DFT-r2SCAN gives orthorhombic ordered In0.6Al0.4Sb (Imm2) a lowest ω_opt(Γ) (< 0 if imaginary) of 40.31 cm⁻¹, an average κ_L at 300 K of 12.90 W/m-K and an average κ_L at 300 K (isotopically pure) of 12.97 W/m-K. PET-OMat-S (machine-learned potential) gives CoNi5 (Cmmm) (on the lattice of CoCu5) a lowest ω_opt(Γ) (< 0 if imaginary) of 155.1 cm⁻¹. DFT-r2SCAN predicts that rhombohedral Ga5N3As2 (R3m) has a lowest ω_opt(Γ) (< 0 if imaginary) of 49.93 cm⁻¹. DFT-HSE06 predicts that orthorhombic Cs3Au2Br (Immm) (pressurized to 1 GPa) has a lowest ω_opt(Γ) (< 0 if imaginary) of 23.52 cm⁻¹. EAM (force field) gives tetragonal Ti2Ni (I4/mmm) a lowest ω_opt(Γ) (< 0 if imaginary) of 212.0 cm⁻¹. DFT-HSE06 gives PdCoO2 delafossite a lowest ω_opt(Γ) (< 0 if imaginary) of 172.4 cm⁻¹. PET-OMat-S (machine-learned potential) gives rhombohedral ScSbO3 (R3m) a lowest ω_opt(Γ) (< 0 if imaginary) of 172.6 cm⁻¹. DFT (LDA) predicts that RePt3 (I4/mmm) has a lowest ω_opt(Γ) (< 0 if imaginary) of 123.5 cm⁻¹.